Computed values

[r2SCAN] Ta3Ga2 (P4/mbm): G = 120 GPa, elastic modulus (E) = 301 GPa
[r2SCANh] W17O47 (P2/m): density ρ = 7.55 g cm⁻³
[r2SCAN] Sr3CoN3 (P63/m) (remark: the magnetic order is undecided): net magnetization = 0.00 μ_B/atom
[r2SCAN] Zr3Nb2Ge3 (P63/mcm): unscreened plasma frequency ωp from the r²SCAN functional = 2.71 eV, ρ(300 K) for 8 nm × 8 nm wire from r2SCAN = 40.8 micro-ohm cm, phonon-limited resistivity at 77 K from the Ziman formula (r2SCAN) = 9.09 micro-ohm cm, Drude relaxation time at room temperature (r2SCAN) = 10.8 fs, phonon-limited temperature coefficient of resistivity α (300 K) = 0.366 % per K, resistivity ratio of the least conductive to the most conductive direction at the r2SCAN level = 3.31